DFT results

We ran GGA-PBEsol on a phosphorus dopant on a silicon site in VSi2 (space group P6222) (remark: not checked against measurements) and found that its formation energy relative to that of P's most stable site (extreme V-rich limit, where a native defect costs no energy) is 0.00 eV, its formation energy relative to that of P's most stable site (extreme Si-rich limit, where a native defect costs no energy) is 0.00 eV and its formation energy relative to that of P's most stable site (chemical potentials midway between their two extremes) is 0.00 eV.
When a phosphorus dopant on a silicon site in TiSi2 (space group Fddd) (lattice parameters ordered a < b < c) is calculated with r²SCAN (remark: not checked against measurements), the formation energy relative to that of P's most stable site (extreme Ti-rich limit, where a native defect costs no energy) is 0.00 eV, the formation energy relative to that of P's most stable site (extreme Si-rich limit, where a native defect costs no energy) is 0.00 eV and the formation energy relative to that of P's most stable site (chemical potentials midway between their two extremes) is 0.00 eV.
We ran RPBE on a phosphorus dopant on a silicon site in ZrSi2 (space group Cmcm) (Si (4c), 1NN: Si, 2.60 Å) (remark: not checked against measurements) and found that its formation energy relative to that of P's most stable site (extreme Zr-rich limit, where a native defect costs no energy) is 0.03 eV, its formation energy relative to that of P's most stable site (extreme Si-rich limit, where a native defect costs no energy) is 0.04 eV and its formation energy relative to that of P's most stable site (chemical potentials midway between their two extremes) is 0.03 eV.
When a phosphorus dopant on a silicon site in WSi2 (space group I4/mmm) is calculated with r²SCAN (remark: not checked against measurements), the formation energy relative to that of P's most stable site (extreme W-rich limit, where a native defect costs no energy) is 0.00 eV, the formation energy relative to that of P's most stable site (extreme Si-rich limit, where a native defect costs no energy) is 0.00 eV and the formation energy relative to that of P's most stable site (chemical potentials midway between their two extremes) is 0.00 eV.
We ran GGA-PBEsol on P on Mo's site in Mo3Si (space group Pm-3n) (remark: not checked against measurements) and found that its formation energy relative to that of P's most stable site (extreme Mo-rich limit, where a native defect costs no energy) is 3.18 eV, its formation energy relative to that of P's most stable site (extreme Si-rich limit, where a native defect costs no energy) is 0.00 eV and its formation energy relative to that of P's most stable site (chemical potentials midway between their two extremes) is 1.32 eV.
When a phosphorus dopant on a silicon site in CoSi (space group P213) is calculated with GGA-PBEsol (remark: not checked against measurements), the formation energy relative to that of P's most stable site (extreme Co-rich limit, where a native defect costs no energy) is 0.00 eV, the formation energy relative to that of P's most stable site (extreme Si-rich limit, where a native defect costs no energy) is 0.00 eV and the formation energy relative to that of P's most stable site (chemical potentials midway between their two extremes) is 0.00 eV.
We ran r²SCAN on a phosphorus dopant on an aluminum site in NiAl (space group Pm-3m) (remark: not checked against measurements) and found that its formation energy relative to that of P's most stable site (extreme Ni-rich limit, where a native defect costs no energy) is 0.00 eV, its formation energy relative to that of P's most stable site (extreme Al-rich limit, where a native defect costs no energy) is 0.00 eV and its formation energy relative to that of P's most stable site (chemical potentials midway between their two extremes) is 0.00 eV.
We ran RPBE on interstitial phosphorus in Mo (space group Im-3m) (remark: not checked against measurements; may not be converged with the cell's size) and found that its formation energy relative to that of P's most stable site is 3.47 eV.